Computed values

According to r2SCAN with HSE06 band edges, N(O) in O3 Sr1 Zn2 (Immm, No. 71) (4j site at (0.5, 0, 0.2)) has a unpaired electrons (charge +3) of 2, a unpaired electrons (charge +1) of 2, a unpaired electrons (charge 0) of 1 and a unpaired electrons (charge -1) of 0.00.
According to r2SCAN with HSE06 band edges, Mg vacancy in Mg3(BO3)2 (Pnnm) (site 2a at 0 0 0) has a zero phonon line (electron capture at charge -1) of 4.35 eV, a relaxation energy (electron capture at charge -1) of 1.17 eV, a mean phonon energy (electron capture at charge -1) of 92 meV, a lower bound on the Huang Rhys factor (electron capture at charge -1) of 12.7, a classical barrier to nonradiative capture (electron capture at charge -1) of 2.16 eV and an emission peak if radiative (electron capture at charge -1) of 3.18 eV.
At the DFT-r2SCAN level, the (100) surface of Y4PdGa12 (Im-3m) (ending in PdGa8 over Ga) shows a work function of 4.16 eV.
According to DFT-HSE06, H(i) in SrTiO3 (STO) (Imma, No. 74) (remark: By its imaginary polar vibration the perfect crystal would distort at 0 K, and these numbers are for the undistorted form) has a transition level above valence band (+1/0) of 3.38 eV and a transition level below conduction band (+1/0) of 0.00 eV.